First-principles data

We ran r2SCAN on Zn(H2PO2)2·H2O [#14] and found that its elastic constant (C11) is 65.6 GPa, its elastic constant (C12) is 30.9 GPa, its elastic constant (C13) is 24.5 GPa, its elastic constant (C22) is 36.5 GPa, its elastic constant (C23) is 31.6 GPa and its elastic constant (C33) is 51.4 GPa.

When the zinc tantalum oxide Zn3Ta2O8 [#15] is calculated with r2SCAN, the elastic constant (C46) is -0.9 GPa.

When the calcium iron oxide CaFe5O7 [#63] is calculated with r²SCAN+U, the elastic constant (C44) is 58.2 GPa, the elastic constant (C55) is 69.4 GPa and the elastic constant (C66) is 77.4 GPa.

When MgAuGa intermetallic [#189] is calculated with r2SCAN, the elastic constant (C11) is 163 GPa, the elastic constant (C12) is 67.1 GPa, the elastic constant (C13) is 73.5 GPa, the elastic constant (C33) is 81.4 GPa and the elastic constant (C44) is 37.0 GPa.

When the bismuth scandium oxide BiScO4 [#13] is calculated with r2SCAN, the elastic constant (C11) is 224 GPa, the elastic constant (C12) is 131 GPa, the elastic constant (C13) is 128 GPa, the elastic constant (C22) is 219 GPa, the elastic constant (C23) is 76.2 GPa and the elastic constant (C33) is 257 GPa.

We ran r2SCAN on CaIrIn2 intermetallic [#62] and found that its elastic constant (C11) is 133 GPa, its elastic constant (C12) is 73.5 GPa, its elastic constant (C13) is 52.0 GPa, its elastic constant (C22) is 125 GPa, its elastic constant (C23) is 58.8 GPa and its elastic constant (C33) is 104 GPa.

When VMnIrGa intermetallic [#119] is calculated with r2SCAN, the elastic constant (C11) is 229 GPa, the elastic constant (C12) is 165 GPa, the elastic constant (C13) is 137 GPa, the elastic constant (C33) is 214 GPa, the elastic constant (C44) is 103 GPa and the elastic constant (C66) is 139 GPa.

When the lanthanum aluminum germanide La2Al2Ge3 [#12] is calculated with r2SCAN, the elastic constant (C44) is 47.4 GPa, the elastic constant (C55) is 45.7 GPa, the elastic constant (C66) is 42.1 GPa, the elastic constant (C15) is -14.9 GPa, the elastic constant (C25) is 2.1 GPa and the elastic constant (C35) is 2.1 GPa.

When beta-lithium phosphate is calculated with r2SCAN, the elastic constant (C11) is 134 GPa, the elastic constant (C12) is 57.4 GPa, the elastic constant (C13) is 44.0 GPa, the elastic constant (C22) is 139 GPa, the elastic constant (C23) is 36.8 GPa and the elastic constant (C33) is 145 GPa.

When Ni5GeSi [#123] is calculated with r2SCAN, the elastic constant (C11) is 304 GPa, the elastic constant (C12) is 138 GPa, the elastic constant (C13) is 164 GPa, the elastic constant (C33) is 287 GPa, the elastic constant (C44) is 123 GPa and the elastic constant (C66) is 98.8 GPa.

When BaAgAuSiTe4 [#5] is calculated with r²SCAN+rVV10 (remark: elastically unstable), the elastic constant (C11) is 62.5 GPa, the elastic constant (C12) is 19.7 GPa, the elastic constant (C13) is 23.8 GPa, the elastic constant (C22) is 34.8 GPa, the elastic constant (C23) is 20.1 GPa and the elastic constant (C33) is 60.4 GPa.

When Ba8Zn2In3 intermetallic [#10] is calculated with r2SCAN, the elastic constant (C44) is 2.7 GPa, the elastic constant (C55) is 6.0 GPa, the elastic constant (C66) is 4.7 GPa, the elastic constant (C15) is -4.1 GPa, the elastic constant (C25) is 0.2 GPa and the elastic constant (C35) is 4.3 GPa.

When HfPd4Pt3 intermetallic [#71] is calculated with r2SCAN, the elastic constant (C44) is 95.6 GPa, the elastic constant (C55) is 114 GPa and the elastic constant (C66) is 102 GPa.

We ran r2SCAN on the terbium nickel boride Tb3Ni13B2 [#191] and found that its elastic constant (C11) is 276 GPa, its elastic constant (C12) is 111 GPa, its elastic constant (C13) is 111 GPa, its elastic constant (C33) is 320 GPa and its elastic constant (C44) is 76.4 GPa.

When Ba3SbP [P21/c] is calculated with r²SCAN+rVV10, the elastic constant (C11) is 64.0 GPa, the elastic constant (C12) is 18.8 GPa, the elastic constant (C13) is 16.8 GPa, the elastic constant (C22) is 51.2 GPa, the elastic constant (C23) is 23.3 GPa and the elastic constant (C33) is 35.3 GPa.

We ran r2SCAN on Co4PdGa5 intermetallic [#123] and found that its elastic constant (C11) is 238 GPa, its elastic constant (C12) is 143 GPa, its elastic constant (C13) is 145 GPa, its elastic constant (C33) is 263 GPa, its elastic constant (C44) is 98.5 GPa and its elastic constant (C66) is 106 GPa.

We ran r²SCAN+rVV10 on GaC4N2H4Cl3 [C2/c] and found that its elastic constant (C11) is 26.9 GPa, its elastic constant (C12) is 9.0 GPa, its elastic constant (C13) is 21.7 GPa, its elastic constant (C22) is 19.0 GPa, its elastic constant (C23) is 6.3 GPa and its elastic constant (C33) is 46.1 GPa.

When W2AlGe3 [P4mm] is calculated with r2SCAN, the elastic constant (C11) is 300 GPa, the elastic constant (C12) is 157 GPa, the elastic constant (C13) is 101 GPa, the elastic constant (C33) is 393 GPa, the elastic constant (C44) is 177 GPa and the elastic constant (C66) is 191 GPa.

We ran r2SCAN on BaGa4Sb2O12 [I4/m] and found that its elastic constant (C16) is -31.8 GPa.

When Sr3AgAl4 intermetallic [#59] is calculated with r2SCAN, the elastic constant (C44) is 1.0 GPa, the elastic constant (C55) is 25.5 GPa and the elastic constant (C66) is 19.7 GPa.

We ran r²SCAN+rVV10 on PdTeSe3 [#2] and found that its elastic constant (C24) is 2.4 GPa, its elastic constant (C25) is 4.3 GPa, its elastic constant (C26) is 0.7 GPa, its elastic constant (C34) is -1.1 GPa, its elastic constant (C35) is 7.3 GPa and its elastic constant (C36) is 0.8 GPa.

We ran r2SCAN on Ni6Zn5Ga intermetallic [#10] and found that its elastic constant (C46) is 21.2 GPa.

When Y2RhCu intermetallic [#11] is calculated with r2SCAN, the elastic constant (C44) is 24.8 GPa, the elastic constant (C55) is 27.9 GPa, the elastic constant (C66) is 38.5 GPa, the elastic constant (C15) is 0.9 GPa, the elastic constant (C25) is 0.8 GPa and the elastic constant (C35) is 5.0 GPa.

We ran r2SCAN on Zr2AlN [R-3m] and found that its elastic constant (C11) is 283 GPa, its elastic constant (C12) is 64.9 GPa, its elastic constant (C13) is 94.3 GPa, its elastic constant (C33) is 236 GPa, its elastic constant (C44) is 87.4 GPa and its elastic constant (C14) is 40.7 GPa.

When the scandium palladium silicide Sc3Pd2Si3 [#63] is calculated with r2SCAN, the elastic constant (C11) is 213 GPa, the elastic constant (C12) is 110 GPa, the elastic constant (C13) is 61.5 GPa, the elastic constant (C22) is 190 GPa, the elastic constant (C23) is 94.1 GPa and the elastic constant (C33) is 204 GPa.

We ran r2SCAN on SrPdZn intermetallic [#62] and found that its elastic constant (C11) is 83.0 GPa, its elastic constant (C12) is 38.6 GPa, its elastic constant (C13) is 41.4 GPa, its elastic constant (C22) is 96.2 GPa, its elastic constant (C23) is 56.7 GPa and its elastic constant (C33) is 82.0 GPa.

We ran r²SCAN+rVV10 on Ba3Cd2Sb4 [C2/m] and found that its elastic constant (C11) is 65.4 GPa, its elastic constant (C12) is 22.1 GPa, its elastic constant (C13) is 16.9 GPa, its elastic constant (C22) is 65.3 GPa, its elastic constant (C23) is 34.4 GPa and its elastic constant (C33) is 60.1 GPa.

We ran r2SCAN on Co8Sn intermetallic [#139] and found that its elastic constant (C11) is 315 GPa, its elastic constant (C12) is 80.7 GPa, its elastic constant (C13) is 147 GPa, its elastic constant (C33) is 248 GPa, its elastic constant (C44) is 123 GPa and its elastic constant (C66) is 47.4 GPa.

When MnFe intermetallic [#74] is calculated with r2SCAN, the elastic constant (C11) is 251 GPa, the elastic constant (C12) is 22.1 GPa, the elastic constant (C13) is 111 GPa, the elastic constant (C22) is 241 GPa, the elastic constant (C23) is 79.9 GPa and the elastic constant (C33) is 134 GPa.

When LiPbP3O9 [#2] is calculated with r2SCAN, the elastic constant (C45) is 2.9 GPa, the elastic constant (C46) is -2.4 GPa and the elastic constant (C56) is 8.7 GPa.

When the strontium indium selenide SrInSe2 [#123] is calculated with r²SCAN+rVV10, the elastic constant (C11) is 83.4 GPa, the elastic constant (C12) is 39.9 GPa, the elastic constant (C13) is 28.7 GPa, the elastic constant (C33) is 95.5 GPa, the elastic constant (C44) is 13.2 GPa and the elastic constant (C66) is 35.6 GPa.

We ran r2SCAN on K3Cu8Te2S4 [C2/m] and found that its elastic constant (C11) is 56.1 GPa, its elastic constant (C12) is 26.2 GPa, its elastic constant (C13) is 31.2 GPa, its elastic constant (C22) is 94.8 GPa, its elastic constant (C23) is 27.1 GPa and its elastic constant (C33) is 81.5 GPa.